1. FeSn4 [P4/mcc], (101) surface, 4.2 Å film: PBEsol net magnetization 0.31 μ_B/atom
2. CoPtNi6 [P4/mmm], neutral Pt-on-Ni antisite (next to 4 Co and 8 Ni), 32-atom cell: r²SCAN density of states within about 0.4 eV of the Fermi energy 1.083 states/eV per atom, DOS spin polarization near E$_{F}$ -71.18 %, net μ$_{spin}$ per cell 26.46 Bohr magnetons, maximum site-projected spin moment 2.018 Bohr magnetons